According to TASK, hydrogen interstitial close to the amorphous HfO2/amorphous In2O3 interface (distance to interface 2 = 5.4 Å, in a-HfO2, CN(O) = 1 at q = +1, CN(Hf) = 2 at q = -1) (remark: one site in one model; shallow levels aren't counted) has an equilibrium charge state over the entire bandgap of amorphous In2O3 of 1 e.
According to r2SCAN+rVV10, one H2 molecule in amorphous sp²-bonded BN (at one cell's lowest site, centred 2.88 Å from the nearest atom of the undisturbed glass, closest contact H to N 2.68 Å) (remark: not checked against measurements; the glass is a bond-switching model; for the intact gas, which may also react with the glass) has an insertion energy (from the gas phase, negative when bound) of -0.13 eV and a zero-point energy (ZPE) contribution to the energy of solution of 0.09 eV.
At the optB88-vdW//rev-vdW-DF2 level, the surface reaction cyclo[CH2CH2CHCHCH](ads) → CpH(ads) + H(ads) on Al/Sc-terminated Al3Sc(111) (remark: the same calculation in rev-vdW-DF2 missed its lab check) shows a transition-state energy relative to the adsorbed reactant of 0.45 eV.
According to rev-vdW-DF2//r2SCAN+rVV10, the etch step HCl(g) → Cl (held as an anion, near the surface but with no covalent bond to it) + H (on 1 O) (HCl splitting its H-Cl bond, starting over Ga and O) on a-InGaZnO4 with 6.9 OH/nm² (lateral cell area of 1.16 nm²) (remark: not checked against measurements; one patch of a glass that a learned potential made; other bonds change too; the surface is metastable, as it has a lower form) has an overall reaction energy of the same dissociative step from non-interacting reactants to the most stable final state found (which may not be bonded as written) of -1.78 eV.
According to scalar-relativistic ωB97M-V, a neutral Ge atom interacting with a neutral As atom in vacuum (lowest electronic state found, relative to the separated-atom limit) (remark: not checked against measurements) has an interaction energy at a separation of 2 Å of -2.360 eV.
According to r²SCAN, the 90 O atoms in amorphous Ga-Zn-O with Ga:Zn = 1:1 (melt-quench model no. 1, without defects) (remark: not checked against measurements; a learned potential made the glass) has an initial-state O 1s XPS shift (std. dev. over atoms) of 0.36 eV, an initial-state min(EB) − ⟨EB⟩ for O 1s of -1.08 eV and a highest initial-state O 1s core-level shift (CLS) with respect to the atoms' mean binding energy of 0.80 eV.
At the r2SCAN+rVV10 level, TaCl5 on the silanol-free α-quartz SiO2(0001) surface terminated by Si–O–Si bridges (molecular adsorption, coverage 0.70 nm⁻²) shows a total Bader charge summed over the adsorbate atoms, net of nuclear charge of 0.01 e and an E_vac(after adsorption) − E_vac(before adsorption) of -0.09 eV.
According to rev-vdW-DF2, the reaction Ir(acac)3* → Ir(CH3C(O)CC(CH3)O)(acac)2* + H* on Ir(111) precovered with 5.0 O per nm² (1.61 nm² cell, acac: acetylacetonate) (remark: this method missed its lab check on clean surfaces' barriers; any barrier to entering the layer is left out) has an apparent activation energy relative to the gas-phase reactant of -0.98 eV.